Simulation summary

compound, method, remark, log10 k_fwd (s⁻¹) at 200 °C, log10 k_fwd (s⁻¹) at 300 °C, log10 k_fwd (s⁻¹) at 400 °C, "log10 of the site-normalized backward rate constant in s⁻¹ at unit coverages, 300 °C"
surface reaction CHOH_ads → HCO_ads + H_ads on single-crystal Mo(321), harmonic transition-state theory on RPBE//rev-vdW-DF2, -, 9.5, 10.1, 10.6, -4.4
elementary step CH₂C(C)CCHCHC* + * → CCHCHC* + CH₂CC* on Ru(0001), harmonic transition-state theory on r²SCAN+rVV10//rev-vdW-DF2, the same calculation in rev-vdW-DF2 missed its lab check on barriers, 5.3, 6.8, 7.8, 2.1